First-principles data

YCuS2 [P3m1] by r²SCANh => formation enthalpy -1.7 eV/atom